Kwant, on bands from HSE06 with spin-orbit coupling gives rhombohedral Zn$_4$RbP$_3$ (space group R$\bar{3}$m, No. 166) (donors: 5, acceptors: 5, bias: 0.3) (remark: or less, for an indirect gap, without phonons) a peak tunnelling current density under forward bias of -6 log₁₀ of A/cm².